Simulation summary

Formula & Symmetry & Case & Theory & Remark & Result \\
\hline
TeOSe & P21/m & P substitutional on Se, 1 in 8 & r2SCAN+D3(BJ) & - & net spin magnetic moment per cell 1 μ_B; max. atomic spin moment ms 0.506 μ_B \\
Y2CdSe4 & I41/amd & S substitutional on Se, 1 in 16 & r2SCAN meta-GGA & - & calculated widest gap in the density of states around EF 1.065 eV; calculated energy gap between occupied and unoccupied states 1.065 eV \\
GdGa3O6 & C2/m & - & MS1 & - & max. atomic spin moment ms 6.819 μ_B \\
AgInSn & F-43m & - & PET-MAD-S 1.6 (machine-learned potential) & without LO-TO splitting & maximum zone-center phonon frequency (no LO-TO splitting) 121 cm-1 \\
CoN2O2I & Pnma & S substitutional on N (site 1 of 2), 1 in 16 & GAM & doubtful: it includes the strain energy of another functional's geometry & ΔE_sub 0.04 eV \\
NbPtCu & P-6m2 & (11-20) surface, 10.8 Å film & r2SCAN meta-GGA & - & N(E) within ~0.2 eV of EF 0.823 states/eV per atom \\
PuMn2Si2 & I4/mmm & (100) surface, 3.8 Å film & r2SCAN meta-GGA & doubtful & magnetic moment 0.16 μB/atom \\
TaSn2S4Se2 & C2/m & neutral Ta-on-Sn antisite, 27-atom cell & vdW-DF & - & N(E) within ~0.4 eV of EF 0.314 states/eV per atom \\
Pd3V2S8 & - & P substituting for S (3-fold site) in a sheet, 12.5% P & DFT (PBEsol) & doubtful: the cells may differ in a second way, such as a distortion that only some of them made, so their differences needn't come from the stated change & doped-site bond distance d_avg, averaged over the 3 nearest neighbours 2.309 Å \\
Ba2CuO3 & Immm & Re substitutional on Cu, 1 in 5 & r2SCAN meta-GGA & doubtful & max. atomic spin moment ms 0.438 μ_B \\
Cu2GaAlO4 & Imm2 & Pb substituting for Cu (site 2 of 3), 1 in 8 & HSE06 hybrid DFT & - & calculated energy gap between occupied and unoccupied states 0.000 eV \\
Ag3CuIn4Te8 & P-4 & Sb substitutional on Te (next to 1 Ag, 1 Cu and 2 In), 1 in 16 & DFT (PBEsol) & - & ΔE_sub 0.88 eV \\
BaAuGa2 & - & slab cut parallel to the (11-20) plane, about 9 Å thick (on the ordered crystal's own axes), with In for the outermost Ga & SCAN+rVV10 & - & N(E) within ~0.2 eV of EF 0.521 states/eV per atom \\
(1 0 0)-oriented TaCo4Ga3 surface & I4/mmm & 6.1 Å film & DFT (PBEsol) & - & magnetic moment 0.00 μB/atom \\
Sc2Au4ZnGa & R-3m & (10-10) surface, 6.6 Å film & r2SCAN+SOC & - & vacuum work function 4.02 eV \\
WMoIrAg & - & slab cut parallel to the (001) plane, about 10 Å thick (on the ordered crystal's own axes), with Ru for the outermost Mo & DFT-LDA & - & N(E) within ~0.2 eV of EF 1.153 states/eV per atom \\
AlB2P3 & P3m1 & - & PBEsol+D3 & - & calculated energy gap between occupied and unoccupied states 0.024 eV \\
PtSSe & P-3m1 & In substitutional on Pt, 1 in 8 & r2SCAN+D3(BJ) & - & N(E) within ~0.4 eV of EF 0.208 states/eV per atom \\
fergusonite YNbO4 & - & In substitutional on Nb, 1 in 4 & HSE06 hybrid DFT & - & lattice parameter a 7.101 Å; b lattice parameter 11.01 Å; unit cell dimension c 5.156 Å; doped-site bond distance d_avg, averaged over the 4 nearest neighbours 2.078 Å; ΔV_atom/V_atom 2.393 % \\
CoPtZn2 & P4/mmm & Al substituting for Zn, 1 in 16 & r2SCAN meta-GGA & - & lattice parameter a 3.848 Å; unit cell dimension c 3.598 Å; doped-site bond distance d_avg, averaged over the 12 nearest neighbours 2.659 Å; ΔV_atom/V_atom 0.035 % \\
Ni2Cu3Al3 & P-62m & neutral antisite Al on the Ni sublattice, 24-atom cell & r2SCAN meta-GGA & - & N(E) within ~0.4 eV of EF 0.209 states/eV per atom \\
Hf5C4N & C2/m & (100) surface, 14.1 Å film & HSE06 hybrid DFT & doubtful: it includes the strain energy of another functional's geometry & surface formation energy 4.39 J m⁻² \\
Sc2Ti2CBi2 & - & slab cut parallel to the (001) plane, about 15 Å thick (on the ordered crystal's own axes), with Hf for the outermost Sc & MS-PBEl & doubtful & vacuum work function 3.34 eV \\
Sc4AuGa3 & P4/mmm & - & HSE06 hybrid DFT & - & N(E) within ~0.4 eV of EF 0.449 states/eV per atom \\